1. C14 Laves phase YTc2: r2SCAN+rVV10 mass per unit volume 8.67 g/cm³, decomposition energy ΔE_d (compound minus competing phases) -137 meV/atom, crystal binding energy relative to isolated atoms 6.04 eV/atom, D(E_F) 1.13 per eV per atom